VCo₇ (space group Fm3̄m, cubic), neutral vanadium-site vacancy, 32-atom cell, Co-rich by r2SCAN+rVV10 (remark: doubtful) => defect formation energy 1.52 eV